Computed values

crystal; symmetry; functional; volume [Å^3/atom]
trigonal KAu3S2; P-3m1; DFT (r2SCAN); 27.1